crystal	space group	method	volume [Å³/atom]
PdNiGe	P4/nmm, No. 129	DFT (PBE)	13.9